r2SCAN run on chalcopyrite BeCN₂ finished: magnetic moment per atom = 0.00 μ_B/atom
r2SCAN+U run on MgNiP₂O₇ (space group No. 4) finished: magnetic moment per atom = 0.00 μ_B/atom
r2SCAN0 run on Ca2Hf3O8 (space group C2/m) finished: magnetic moment per atom = 0.00 μ_B/atom
HSE06 run on InTaNF₃ (space group No. 36) finished: magnetic moment per atom = 0.00 μ_B/atom
r2SCAN run on ZrNb8 (space group P-31m) finished: magnetic moment per atom = 0.00 μ_B/atom
r2SCAN run on BaTa2O6 (space group P4/mmm) finished: magnetic moment per atom = 0.00 μ_B/atom
r2SCAN+U run on tristrontium tungstate (Sr₃WO₆) (space group No. 14) finished: magnetic moment per atom = 0.00 μ_B/atom
r2SCAN run on Ca₂Pb₃Si₃O₁₁ (space group No. 174) finished: magnetic moment per atom = 0.00 μ_B/atom
r2SCAN run on Ag₂GeTeSe₂ (space group No. 36) finished: magnetic moment per atom = 0.00 μ_B/atom
r2SCAN+rVV10 run on NaGa3Se5 (space group P21/c) finished: magnetic moment per atom = 0.00 μ_B/atom
r2SCAN run on MnSi3C2N2 (space group P-4m2) finished: magnetic moment per atom = 0.00 μ_B/atom
r2SCAN run on Al₃BC (space group No. 62) finished: magnetic moment per atom = 0.00 μ_B/atom
r2SCAN run on cubic iron diselenide finished: magnetic moment per atom = 0.00 μ_B/atom
r2SCAN+rVV10 run on Y₄Te₃I (space group No. 65) finished: magnetic moment per atom = 0.00 μ_B/atom
r2SCAN+D4 run on Cu₂Au₂SiSe₄ (space group No. 23) finished: magnetic moment per atom = 0.00 μ_B/atom
r2SCAN run on SrIrO4 (space group Cm) finished: magnetic moment per atom = 0.06 μ_B/atom
r2SCAN run on PdTl (space group P63/mmc) finished: magnetic moment per atom = 0.00 μ_B/atom
r2SCAN run on Ti₂Fe₂Ir₂ZnSi (space group No. 115) finished: magnetic moment per atom = 0.00 μ_B/atom
r2SCAN run on CuCoVO4(OH) (space group P212121) finished: magnetic moment per atom = 0.22 μ_B/atom
r2SCAN run on LiCuAl₄ (space group No. 123) finished: magnetic moment per atom = 0.00 μ_B/atom
r2SCAN run on ScMn2Pd9 (space group P4/mmm) finished: magnetic moment per atom = 0.00 μ_B/atom
r2SCAN run on TaNb₆Al (space group No. 200) finished: magnetic moment per atom = 0.00 μ_B/atom
r2SCAN run on trizinc bis(orthophosphate) (Zn₃(PO₄)₂) (space group No. 146) finished: magnetic moment per atom = 0.00 μ_B/atom
r2SCAN run on CuB₆Se₂ (space group No. 15) finished: magnetic moment per atom = 0.00 μ_B/atom